According to r²SCAN+rVV10, Ba3GaS4Cl [Pnma] has an elastic constant C44 of 27.7 GPa, an elastic constant C55 of 20.6 GPa and an elastic constant C66 of 20.2 GPa. At the r2SCAN level, Sr₄Mg₃Zn₂ [C2/m, No. 12] shows a L* of 86, a CIELAB a* of 0.00, a b* value of 6 and a chroma C* of 6.